At the r²SCAN molecular dynamics level, the recoil ejection of Ni from the surface of bare Ni(111) surface (single trajectory, 6.479 eV recoil of the topmost Ni atom along the outward surface normal, 9 Ni–Ni bonds to the substrate, cell area 0.62 nm², T = 0 K) shows a peak retarding force on the recoiling nickel atom of 2.31 eV/Å, a height of the Ni atom above its initial position when the force peaks of 1.74 Å, an angle between the flight direction and the surface normal as the Ni comes clear of 3 °, a kinetic energy of Ni parallel to the surface at the moment of escape of 0.00 eV, a kinetic energy of the substrate when Ni clears the surface of 0.06 eV and a displacement of the most displaced slab atom as the nickel atom clears the surface of 0.15 Å.